DFT results

According to DFT-PBE, YScIn₂N₄ (Cm) has an energy of formation of -0.73 eV per atom.
According to DFT-PBE, TaMoW₆ (R3̄m) (SL with (m, n) = (1, 1)) has an energy of formation of -0.06 eV per atom.
At the DFT-PBE level, TaNbN₂ (Pmma) shows an energy of formation of -1.11 eV per atom.
At the DFT-PBEsol level, Li₂Mg₂BiAs (P2₁/m) (SL with (m, n) = (4, 4)) shows an energy of formation of -0.52 eV per atom.
At the r²SCAN+SOC level, Au2Cu2In3Sn (Pmm2) (remark: doubtful: it includes the strain energy of another functional's geometry) shows an energy of formation of -0.08 eV per atom.
At the WC level, TaNbCN (P3m1) (2 + 2 superlattice) (remark: doubtful: it includes the strain energy of another functional's geometry) shows an energy of formation of -0.80 eV per atom.
At the LAK level, HfZrTi2Si4 (Pm) (1 + 1 superlattice) (remark: doubtful: it includes the strain energy of another functional's geometry) shows an energy of formation of -0.75 eV per atom.
According to DFT (r2SCAN), HfSn3Se4S4 (R-3m) (2 + 2 superlattice) has an energy of formation of -0.71 eV per atom.
At the DFT (LDA) level, CoNiB2 (Amm2) shows an energy of formation of -0.40 eV per atom.
At the PET-MAD-S 1.6 (machine-learned potential) level, HfTaN₂ (P6̄m2) shows an energy of formation of -1.62 eV per atom.
At the PET-OMat-S (machine-learned potential) level, ZrTiSiGe (P2₁) (SL with (m, n) = (2, 2)) shows an energy of formation of -0.76 eV per atom.
According to optB88-vdW, Y₂TaNbO₈ (P4̄m2) (SL with (m, n) = (1, 1)) (remark: doubtful: it includes the strain energy of another functional's geometry) has an energy of formation of -3.44 eV per atom.